Simulation summary

Crystal; Case; Theory; Zero-point correction to ΔE_rxn, from the separated reactants to the product [eV]
Si(110) surface with all other surface sites capped by H; reaction SnCl4(g) → SnCl3* + Cl* (dissociative adsorption) at two bonded surface atoms (bare Si and bare Si), cell cross-section 1.25 nm² parallel to the surface; r²SCAN+rVV10; 0.05